Calculated properties

| crystal | symmetry | case | method | remark | result |
|---|---|---|---|---|---|
| 4H-carborundum | - | beryllium–scandium defect pair (Be_{Si}–Sc_{Si}), 4H polytype, charge -2, spin 1/2, on the hexagonal site of Si and the quasi-cubic site of Si, about Cs symmetry, nucleus: Sc with 5 C at 2.10 to 2.79 Å, part of the defect, 2.11 Å from the atom with the most spin | PBEsol on HSE06 geometries | not checked against measurements | ⁴⁵Sc quadrupolar coupling constant C_Q 11.0 MHz |
| bare CoSi2(111), ending in a Si-Co-Si trilayer | - | ordered monolayer of the thiol C6H6S (R-SH → RS* + ½ H2, R = phenyl), packing density 4.1 molecules/nm², 2 per supercell | BEEF-vdW on rev-vdW-DF2 geometries | not checked against measurements | SAM formation energy per molecule vs the unfunctionalized surface and gas-phase precursor (negative if exothermic) -1.09 eV; surface work function prior to functionalisation 5.37 eV |
| α-quartz SiO2(0001) with 9.7 geminal silanols per nm² | - | etch step (*O)2SiF(OH) + HF(g) + HF(g) → (*O)SiF2(OH) + *OH + HF(g) (HF breaking the Si-O back bond, with a second HF as the proton's relay), 1.44 nm² cell | ωB97M-V//r2SCAN+rVV10 | r2SCAN+rVV10 missed its lab check on barriers; a higher saddle may lie on the way; the saddle may be that of another motion | E_TS relative to the separated reactants 0.65 eV |
| amorphous In-Ga-Zn oxide (In:Ga:Zn = 1:4:1) | - | Ga atom (bonded to 4 O; to 5 O without the defect; 3.56 Å from the defect) at an O vacancy holding one H (charge -1; as H on metal; the missing O was bonded to 2 Ga and 1 Zn; nearest metals Ga at 1.3 Å, Ga at 1.7 Å, Zn at 2.1 Å, Ga at 3.0 Å and Ga at 3.5 Å) | HSE06 on r2SCAN geometries | such values missed their lab check; a learned potential made the glass; metals trap two of the electrons, and in HSE06 such forms are almost never as stable as charge +1 | ⁷¹Ga C_Q 11.9 MHz |
| cubic ordered In0.25Al0.75P | P-43m, No. 215 | titanium atom occupying an indium lattice site, ordered structure, atoms exchanged with the bulk elements | HSE | a hybrid suits this metal reservoir poorly; not checked against measurements | ΔH_f (E_F = E_VBM + E_g/2) -0.23 eV; thermodynamically stable charge state at E_F = E_VBM + E_g/2 0.00 e; formation energy at the VBM for charge state +1 -1.11 eV; formation energy at the VBM for charge state 0 -0.23 eV; formation energy at the VBM for charge state -1 1.73 eV |
| amorphous phase of In-Ga-Zn-O with 3:1:1 cation stoichiometry | - | O atom (bonded to 3 In and 1 Zn; to 3 In without the defect; 2.22 Å from the defect) at an O vacancy with one H 3.9 Å away (charge +1; as H on metal; the missing O was bonded to 1 In and 3 Zn; the metals nearest to the vacant site are Zn at 2.0 Å, Zn at 2.1 Å, Zn at 2.4 Å, In at 2.5 Å and In at 3.0 Å) | r²SCAN | such values missed their lab check; a learned potential made the glass | ¹⁷O QCC (C_Q) 2.65 MHz; η_Q 0.87 |
| pristine (010) facet of β-phase Ga2O3 | - | etch step *Ga + *OH + HF(g) → *Ga-F + H2O(g) (HF turning OH into H2O; once the site has reacted with 1 HF), supercell cross-section 1.37 nm² | RPBE//r2SCAN+rVV10 | not checked against measurements; the surface is metastable, as it has a lower form | E_act (adsorbed reactants → TS) 0.08 eV; E_TS (relative to separated reactants) 0.10 eV; backward activation energy E_a,b (adsorbed products as reference) 0.75 eV |
| hydroxylated α-Al2O3 (0001) with a bridging OH density of 15.3 nm⁻² | - | reaction O-H* + SiHMe3 → O-SiMe3* + H2 (first ligand exchange), slab area 1.37 nm² per cell | r2SCAN+rVV10 | - | highest occupied level of the slab relative to the vacuum level before the reaction -5.57 eV; E_LUMO of the slab vs. vacuum (before the step) -0.60 eV; change in outward dipole moment per cell from the initial surface to the transition state -0.56 e Å |
| zircon-type ZrSiO4 | - | interstitial tantalum, lowest-energy structure on the migration pathway | r²SCAN | the supercell may bias an open shell's anisotropy; not checked against measurements | minimum eigenvalue of the elastic dipole tensor P(q = +2), electron chemical potential at the VBM (positive for a defect that expands the host) 15.2 eV; middle eigenvalue of the elastic dipole tensor, charge state +2, E_F at the valence band maximum (positive for lattice expansion) 15.8 eV; largest elastic dipole eigenvalue at charge +2, Fermi energy at the valence-band maximum (positive if the lattice expands) 32.9 eV |
| MeSH adsorbed on Si(111), with one H on each top Si atom | - | 0.87 intact molecules per nm² | RPBE-D3//r2SCAN+rVV10 | not checked against measurements | E_ads (negative for stable adsorption) -0.21 eV |
| a-GaZnO (Ga:Zn = 2:1) | - | O atom (bonded to 3 Ga at 1.84 to 1.95 Å), sample 5, generated by quenching, no defect introduced | HSE06 on r2SCAN geometries | such values missed their lab check; a learned potential made the glass | ¹⁷O QCC (C_Q) 6.05 MHz |
| gaseous ZrBr2 | - | name: zirconium dibromide | r2SCAN-D4//ωB97X-D3(BJ) | not checked against measurements; this method's vertical and adiabatic electronic energies are in an impossible order, so at least one is poor | EA_vert 1.30 eV |
| (100)-oriented orthorhombic Hf0.5Zr0.5O2 on amorphous SiO2 | - | O atom (bonded to 2 Hf at 2.12 to 2.20 Å and 2 Zr at 2.15 to 2.21 Å; 2.4 Å from the defect's centre; 5.2 Å into the orthorhombic Hf0.5Zr0.5O2 from the interface) at an O vacancy (charge -2; 5.9 Å into the orthorhombic Hf0.5Zr0.5O2 from the interface) in a stack | PBEsol ΔSCF on HSE06 geometries | atoms' shifts narrowly missed their lab check; one small model of the interface; the alloy is an ordered stand-in | defect-induced shift in the O 1s binding energy of the same atom -0.19 eV; initial-state contribution to the O 1s core-level shift relative to the same atom without the defect -0.11 eV; final-state (screening) contribution to the O 1s binding energy shift relative to the same atom in the defect-free structure -0.08 eV |
| Ta | P42/mnm | C trapped at a vacancy, the lowest of the inequivalent Ta sites, vacancies in equilibrium, under 1 bar each of CH4 and H2, if no compound forms | r²SCAN | not checked against measurements | log10 of the equilibrium concentration of dissolved C in atoms per host atom at 100 °C -34.8; log10 of the equilibrium concentration of dissolved C in atoms per host atom at 400 °C -17.2; log10 of the equilibrium concentration of dissolved C in atoms per host atom at 800 °C -8.7 |
| InMe3 adsorbed on Ge(100)-(2×1), with one SH and one H on each dimer, and every SH on the same side of the row | - | 0.78 intact molecules per nm² | ωB97M-V//r2SCAN+rVV10 | not checked against measurements; at best metastable, as a reacted form is lower in r2SCAN+rVV10 | E_ads (negative for stable adsorption) -0.78 eV |
| single zirconium adatom at a close-packed step of Pt(100) | - | - | transition-state theory on r2SCAN+rVV10 | this method missed its lab check on barriers; the adatom is metastable, as it's lower once it enters or rearranges the surface | step-edge diffusion hop rate per path along the lower side of the step at 25 °C 0.041 s⁻¹; step-edge diffusion hop rate per path along the lower side of the step at 100 °C 27 s⁻¹; step-edge diffusion hop rate per path along the lower side of the step at 250 °C 43000 s⁻¹; step-edge diffusion hop rate per path along the lower side of the step at 400 °C 2.6e+06 s⁻¹ |
| monoclinic zirconium(IV) oxide | P21/c, No. 14 | interstitial carbon, M_tot = 1 μ_B at q = +3, M_tot = 0 μ_B at q = +2, metastable state at q = +2 | HSE06 + one-dimensional multiphonon theory | one charge is never the lowest (negative U); other routes probably dominate; near or past the s-wave limit, so it only shows fast capture; such values missed their lab check badly, and real capture can be far faster | direct nonradiative multiphonon electron capture cross section at T = 450 K, initial charge state +3 5.4e-15 cm² |
| a-InZnO (In:Zn = 2:1) | - | Zn atom (neighbours O at 1.94, 1.96, 2.06 and 2.10 Å; nearest metal Zn at 2.93 Å; 3.77 Å from the defect) at interstitial H (charge +1; as a hydroxyl; nearest metals Zn at 2.4 Å, In at 2.5 Å, Zn at 2.5 Å, In at 2.9 Å and Zn at 3.1 Å) | LAK ΔSCF on r2SCAN geometries | not checked against measurements; a learned potential made the glass; without the cell's charged background, about 0.2 eV higher per unit of positive charge | Zn 2p core-level binding energy shift relative to the Zn average in the defect-free film 0.30 eV |
| gaseous Fe(CO)4(N2) | - | name: tetracarbonyl(dinitrogen)iron | ωB97M-V//ωB97X-D3(BJ) | - | energy change on structural relaxation of the cation after vertical ionization -0.95 eV; change in anion energy upon optimization from the neutral structure to loosely bound fragments -1.43 eV |
| indium gallium zinc oxide (InGaZnO4) | - | knocked-on oxygen atom, layered, Ga/Zn ordered, cell edges b < a < c, bound to 2 Ga and 2 Zn, 182 atoms in the cell, 0 K, PKA direction [-0.03 -1 -0.16] (44° from the nearest bond direction), aimed 0.7 Å wide of the Ga atom 3.9 Å ahead, one 17.2 eV recoil trajectory | r²SCAN | not checked against measurements; may be off, as a trajectory didn't conserve energy well; may depend on the k-points and the cell's size | highest potential energy of any trajectory frame, referenced to the ideal crystal 12.75 eV |
| bare Ru(0001) | - | ordered monolayer of the amine C18H39N (R-NH2 → RNH2*, R = octadecyl), 5.29 molecules per nm², 1 per cell | rev-vdW-DF2 | not checked against measurements | SAM formation energy per molecule vs the unfunctionalized surface and gas-phase precursor (negative if exothermic) -2.39 eV; reaction energy per unit area relative to the uncoated surface and gas-phase molecules (negative = favorable) -12.6 eV/nm²; surface work function prior to functionalisation 5.35 eV |
| Sn atom inserted into amorphous W39Si23N38 | - | inserted into the largest voids, then relaxed, average over sites | r²SCAN | a learned potential made the glass | QTAIM charge of Sn at the equilibrium position 0.94 e; Bader atomic volume of Sn in the relaxed resting position 18.4 Å³; local moment on the Sn atom at its resting site 0 Bohr magnetons; shortest interatomic distance from Sn after relaxation 2.13 Å |
| cubic gold (Au) | Fm-3m, No. 225 | substitutional La solute on the Au site at a coherent (111) twin boundary | RPBE on rescaled r2SCAN geometries (VASP) | not checked against measurements | segregation energy at the site closest to the fault plane (negative = bound) -0.066 eV |
| the gas-phase ligand exchange Sn(C2H5)2(CH3)2 + Zn(C2H5)2 → Sn(C2H5)3(CH3) + Zn(C2H5)(CH3) | - | - | transition-state theory with Eckart tunneling on r2SCAN-D4//ωB97X-D3(BJ) | not checked against measurements | log10 of the bimolecular rate constant in cm³/(molecule·s) at 100 °C (high-pressure limit) -33.2; log10 of the bimolecular rate constant in cm³/(molecule·s) at 200 °C (high-pressure limit) -29.8; log10 of the bimolecular rate constant in cm³/(molecule·s) at 300 °C (high-pressure limit) -27.4; log10 of the bimolecular rate constant in cm³/(molecule·s) at 400 °C (high-pressure limit) -25.8 |